{"formula": "In₃NAs₂", "sg": "Imm2", "case": "(100) slab, 8.1 Å thick film", "xc": "DFT-PBE", "calculated band gap [eV]": 0.78}
{"formula": "anatase HfO2", "sg": "I41/amd", "case": "(001) surface, 10.6 Å film", "xc": "PW91", "remark": "doubtful: it includes the strain energy of another functional's geometry", "surface energy [J/m²]": 1.27}